DFT results

At the PBEsol on r2SCAN geometries level, a Bi-for-Al substitution in purple plague (space group Fm-3m) (remark: not checked against measurements) shows a solution energy (against bulk Bi and bulk Al) of 1.83 eV.